DFT results

At the r²SCAN+rVV10//rev-vdW-DF2 level, the reaction Ru(dmbd)(CO)3* → Ru(dmbd)(CO)2* + CO* on Ru(10-15) (dmbd: 2,3-dimethylbutadiene) (remark: the same calculation in rev-vdW-DF2 missed its lab check; an earlier saddle may be higher; it probably has a faster way to split; the top lies below the separated reactants or products) shows an activation energy (Ea) relative to the adsorbed reactant state of -0.04 eV and a TS energy vs. gas-phase reactant of -5.64 eV.
According to rev-vdW-DF2, Al(CH3)3* dissociation into Al(CH3)2* and CH3* on Mo(110) with 2.9 preadsorbed (CH3)3CN per nm² (lateral cell area: 1.75 nm²) (remark: this method missed its lab check on clean surfaces' barriers; an adsorbed state may be short-lived) has an activation energy (Ea) relative to the adsorbed reactant state of 0.14 eV.
According to r²SCAN+rVV10//rev-vdW-DF2, the cleavage of cyclo[CH(SiH)CHCHCHCH]* to cyclo[CH(Si)CHCHCHCH]* + H* on HfSi(210), Si termination, with axis lengths b < c < a (remark: the same calculation in rev-vdW-DF2 missed its lab check) has an activation energy (Ea) relative to the adsorbed reactant state of 0.69 eV.
At the RPBE//rev-vdW-DF2 level, the reaction CH3NCH* → CH3N* + CH* on Al/Cu-terminated θ-CuAl2(101) (remark: a lower path, on which other bonds change too, may exist) shows an activation energy (Ea) relative to the adsorbed reactant state of 1.68 eV.
According to rev-vdW-DF2, the reaction cyclo[CH(O)CH2CH2CHCHCH2CH2CH]* → cod* + O* on Ir(100) (cod: 1,5-cyclooctadiene) (remark: this method missed its lab check) has an activation energy (Ea) relative to the adsorbed reactant state of 0.73 eV.
At the optB88-vdW//rev-vdW-DF2 level, the elementary step RhCl(CO)2* → Rh(CO)2* + Cl* on CO-covered Rh(211) with 7.5 preadsorbed CO per nm² (lateral cell area: 1.07 nm²) (remark: the same calculation in rev-vdW-DF2 missed its lab check on clean surfaces' barriers) shows an activation energy (Ea) relative to the adsorbed reactant state of 0.71 eV.
At the RPBE//rev-vdW-DF2 level, the reaction AlH3(N(CH3)3)* → AlH2(N(CH3)3)* + H* on Al-terminated Al3Ti(110) precovered with 17.9 Ti per nm² (lateral cell area: 1.4 nm²) (remark: the program warned about an electronic state; an adsorbed state may be short-lived; it may split as it lands; the surface itself rearranges; the top lies below the separated reactants or products) shows an activation energy (Ea) relative to the adsorbed reactant state of -0.02 eV.
According to RPBE//rev-vdW-DF2, H elimination from adsorbed cyclo[C(CHCH3)CHCHCHCH] to adsorbed cyclo[C(CHCH2)CHCHCHCH] plus adsorbed H on the Al-terminated NiAl(100) surface (remark: the barrier may be too low, as DFT didn't follow the whole path) has an activation energy (Ea) relative to the adsorbed reactant state of 0.95 eV and a TS energy vs. gas-phase reactant of -1.00 eV.